Simulation summary

TiWSi2C4 (space group P3m1, No. 156) by SG4 => formation energy from the elements 0.07 eV atom⁻¹
HfVB4 (space group Pmma, No. 51), m/n superlattice, m = 2, n = 2 by HSE06 (remark: doubtful: it includes the strain energy of another functional's geometry) => formation energy from the elements -0.85 eV atom⁻¹